{"formula": "Nb₄Ta₄Ge₃C₆", "sg": "P6̄m2", "xc": "r²SCAN", "net magnetization [μB per atom]": 0.0}